Computed values

## In2Al3N5 in R3m
r2SCAN+D4 results
wavenumber of the lowest-lying optical phonon at the Brillouin zone centre (negative if imaginary): 63.08 cm⁻¹
average high-frequency dielectric constant: 5.366
n∞ (orientational average): 2.317

## Sn₂TiSe₆ in C2/m
rVV10 results
remark: without LO-TO splitting
highest-frequency Γ mode without LO–TO splitting: 243 cm⁻¹

## kesterite CdCu₂GeS₄
PET-OMat-S (machine-learned potential) results
bulk modulus K: 68 GPa

## Sn₂Cd₂Sr in I4/mmm, with the lattice vectors of SrCd₂Ge₂
DFT-PBEsol results
density of states N(E) averaged over approximately EF ± 0.2 eV: 0.396 states/eV per atom
orientationally averaged unscreened plasma frequency: 4.860 eV
free-carrier plasma energy in the ab plane: 4.552 eV
free-carrier plasma energy in the c direction: 5.423 eV
mean ρ0 × λ over crystal directions: 15.31 10⁻¹⁶ Ω m²
basal-plane ρλ: 19.40 10⁻¹⁶ Ω m²